| Compound | Symmetry | Case | Method | E_vac − E_VBM [eV] |
|---|---|---|---|---|
| SrCaMgP2 | - | (110) slab, about 8 Å thick (on the ordered crystal's own axes), with Hg for the outermost Ca | HISS | 4.4 |
| NaLiZnO2 (1 0 0) | C2/m | 21.1 Å film | DFT-PBEsol | 4.1 |